Compound, Space group, System, Method, Remark, Result
TaNbCo4, "P-6m2, No. 187", magnetic ordering: ferromagnetic, DFT-PBEsol, -, density of states within about 0.4 eV of the Fermi energy 1.477 states/eV per atom; DOS spin polarization near E_F -7.80 %; maximum local spin moment 0.671 μB
Nb5Ti3N8, "P2/m, No. 10", -2% uniaxial deformation along [010], optB88-vdW, "doubtful: the average over energy may be far from the value at the Fermi level itself, and can even change the other way", density of states within about 0.4 eV of the Fermi energy 0.448 states/eV per atom
Pt2Pd3Ge2V3, "P3m1, No. 156", -, PET-OMat-S (machine-learned potential), -, minimum optical phonon frequency ω_min at the Γ point (imaginary modes negative) 41.63 cm-1
SnSi3O8, C2, on the lattice of GeSi3O8, LAK, -, electron effective mass m* 0.62 m_0